DFT results

| Crystal | Symmetry | Case | Method | Remark | Hf-177 isotropic HFCC [MHz] | ¹⁷⁷Hf dipolar HFC A_dip (A∥ = A_iso + 2A_dip) [MHz] |
|---|---|---|---|---|---|---|
| baddeleyite-type HfO2 | - | indium-silicon pair (In_Hf–Si_Hf), charge 0, spin 1/2, about C1 symmetry, nucleus: Hf with 7 O at 2.02 to 2.33 Å, 3.54 Å from the atom with the most spin | HSE06 hybrid DFT | a lower, rearranged state exists; the isotropic part lacks core polarization | -9.49 | 0.70 |
| ordered Hf0.5Zr0.5O2 | #7 | magnesium-nitrogen pair (Mg_Hf–N_O), polar orthorhombic phase, Hf and Zr in alternate (001) planes, charge +2, spin 1/2, on the O site with 2 Hf and 1 Zr at a mean 2.11 Å, about C1 symmetry, nucleus: Hf with 6 O at 2.06 to 2.24 Å and 1 N at 2.31 Å, 2.31 Å from the atom with the most spin | DD-PBE0 on HSE06 geometries | the isotropic part lacks core polarization | -7.83 | 0.94 |